Calculated properties

r2SCAN on HSE06 geometries gives F on O's site next to Si on Hf's site in monoclinic HfO2 in P21/c (charge 0, spin 1/2, on the O site with 3 Hf at a mean 2.08 Å, about C1 symmetry, nucleus: O with 3 Hf at 2.09 to 2.16 Å, 2.49 Å from the atom with the most spin) a net spin on the atom (in its Voronoi cell) of 0.042 electrons.
r2SCAN on HSE06 geometries gives a zinc–sodium defect pair (Zn_Si–Na_i) in c-Si (charge 0, spin 1/2, about Cs symmetry, nucleus: Si with 4 Si at 2.33 to 2.35 Å, 3.86 Å from the atom with the most spin) (remark: probably depends on the cell's size) a net spin on the atom (in its Voronoi cell) of 0.025 electrons.
HSE gives a gallium–tellurium defect pair (Ga_As–Te_As) in zinc blende GaAs in #216 (charge 0, spin 1/2, about Cs symmetry, nucleus: Ga with 1 Ga at 2.39 Å, 2 As at 2.44 Å and 1 Te at 2.77 Å, 2.39 Å from the atom with the most spin) a net spin on the atom (in its Voronoi cell) of 0.045 electrons, a net s spin on the atom (in its PAW sphere) of 0.014 electrons, a net p spin on the atom (in its PAW sphere) of 0.022 electrons and a net d spin on the atom (in its PAW sphere) of 0.004 electrons.
HSE predicts that a mercury-on-silicon substitution (Hg_Si) in β-Si3N4 (charge +1, spin 3/2, about C1 symmetry, nucleus: Si with 4 N at 1.71 to 1.74 Å, 3.66 Å from the atom with the most spin) (remark: the ground state is unsure) has a net spin on the atom (in its Voronoi cell) of 0.002 electrons, a net s spin on the atom (in its PAW sphere) of -0.003 electrons, a net p spin on the atom (in its PAW sphere) of -0.007 electrons and a net d spin on the atom (in its PAW sphere) of 0.007 electrons.
DD-PBE0 on HSE06 geometries gives interstitial Co in zinc-blende SiGe in F-43m (an ordered alloy, charge 0, spin 3/2, about Td symmetry, nucleus: Si with 4 Ge at 2.40 Å, 4.61 Å from the atom with the most spin, mean of 12 alike) a net spin on the atom (in its Voronoi cell) of 0.021 electrons.
PBEsol on HSE06 geometries gives an indium–vacancy defect pair (In_Ge–v_Ge) in diamond-cubic Ge (at the measured lattice, charge 0, spin 1/2, about C2h symmetry, nucleus: Ge with 4 Ge at 2.45 to 2.46 Å, 6.34 Å from the atom with the most spin, mean of 2 alike) (remark: probably depends on the cell's size; sensitive to the k-mesh) a net spin on the atom (in its Voronoi cell) of 0.005 electrons.
r2SCAN on HSE06 geometries gives a fluorine–magnesium defect pair (F_N–Mg_Ga) in wurtzite GaN (charge 0, spin 1/2, about C1 symmetry, nucleus: F with 1 Mg at 1.99 Å and 2 Ga at 2.02 to 2.03 Å, part of the defect, 2.69 Å from the atom with the most spin) (remark: this charge is never the stable one) a net spin on the atom (in its Voronoi cell) of 0.121 electrons.
HSE gives Si on Y's site in cubic Y2O3 in Ia-3 (charge +2, spin 1/2, on the Y site with 6 O at a mean 2.28 Å, about C1 symmetry, nucleus: Y with 6 O at 2.19 to 2.43 Å, 2.31 Å from the atom with the most spin) a net spin on the atom (in its Voronoi cell) of -0.006 electrons, a net s spin on the atom (in its PAW sphere) of -0.001 electrons, a net p spin on the atom (in its PAW sphere) of -0.004 electrons, a net d spin on the atom (in its PAW sphere) of -0.007 electrons and a net f spin on the atom (in its PAW sphere) of 0.001 electrons.
r2SCAN on HSE06 geometries gives a bismuth-on-lanthanum substitution (Bi_La) in hexagonal La2O3 in #164 (charge +1, spin 1/2, about C3v symmetry, nucleus: La with 7 O at 2.37 to 2.77 Å, 4.67 Å from the atom with the most spin, mean of 3 alike) (remark: this charge is never the stable one) a net spin on the atom (in its Voronoi cell) of 0.001 electrons.
HSE gives a nickel-on-aluminum substitution (Ni_Al) in wurtzite AlN (charge -2, spin 1/2, about Cs symmetry, nucleus: Ni with 4 N at 2.06 to 2.18 Å, part of the defect and with the most spin) a net spin on the atom (in its Voronoi cell) of 0.977 electrons, a net s spin on the atom (in its PAW sphere) of 0.006 electrons, a net p spin on the atom (in its PAW sphere) of 0.007 electrons and a net d spin on the atom (in its PAW sphere) of 0.943 electrons.
PBEsol on HSE06 geometries gives a boron–chlorine defect pair (B_Si–Cl_C) in 4H-SiC (4H polytype, charge -1, spin 1/2, on the hexagonal site of C and the quasi-cubic site of Si, about C1 symmetry, nucleus: Si with 3 C at 1.83 to 1.84 Å and 1 Cl at 2.44 Å, with the most spin) a net spin on the atom (in its Voronoi cell) of 0.252 electrons.
HSE gives a tungsten-on-titanium substitution (W_Ti) in rutile TiO2 in #136 (charge 0, spin 1, about Cs symmetry, nucleus: Ti with 6 O at 1.93 to 2.00 Å, 3.56 Å from the atom with the most spin) a net spin on the atom (in its Voronoi cell) of 0.043 electrons, a net s spin on the atom (in its PAW sphere) of 0.004 electrons, a net p spin on the atom (in its PAW sphere) of 0.002 electrons and a net d spin on the atom (in its PAW sphere) of 0.040 electrons.